Computed values

Formula  Symmetry  Case  Functional  Remark  Result
LaRh<sub>2</sub>Pt<sub>3</sub>  Cmmm  -  HSEsol  -  volume 17.5 Å³/atom
ScTiNi2  P4/mmm  -  rev-vdW-DF2+SOC  -  density of states within about 0.2 eV of the Fermi level 0.982 states/eV per atom
MgRhZn  Amm2  biaxial ε<sub>∥</sub> = +1%, (100) plane  r²SCAN  -  volume 14.8 Å³/atom
Ti3Rh2Ag  P4/mmm  -  MACE-MPA-0 (machine-learned potential)  -  bulk modulus 151 GPa
HfTa<sub>2</sub>WO<sub>10</sub>  P4mm  +3.6% [110]/[001] shear strain  WC  -  calculated band gap 1.83 eV
BaCaSn<sub>2</sub>O<sub>6</sub>  Imm2  -  r²SCAN+D3(BJ)  doubtful  hole mass (harmonic mean over directions) 2.083 m_e
Ta<sub>6</sub>AgPd<sub>3</sub>  Amm2  using the Ta<sub>6</sub>AgAu<sub>3</sub> cell parameters  HSE  -  calculated band gap 0.00 eV
Y2Zn6Ga  P-3m1  -  GGA-PBEsol  -  volume 17.3 Å³/atom